Computed values

crystal & system & method & remark & quadrupole interaction constant eQV_zz/h for zirconium-91 [MHz] & Voronoi spin population of the atom [electrons] \\
\hline
monoclinic zirconium(IV) oxide & nearest-neighbor Y$_{Zr}$–H$_{i}$ pair, charge +1, spin 1/2, about C1 symmetry, nucleus: Zr with 7 O at 2.08 to 2.19 Å, 2.08 Å from the atom with the most spin & DD-PBE0 on HSE06 geometries & a lower, rearranged state exists & -32.6 & -0.020 \\